Q: What does r2SCAN shifted to the HSE06 gap give for Na4Cr3VSe8 [R-3m]?
A: The Δn at 589 nm is 0.345.

Task: estimate the r2SCAN shifted to the HSE06 gap result for monoclinic O5Rb4Ru [C2].
Answer: Δn at 589 nm 0.233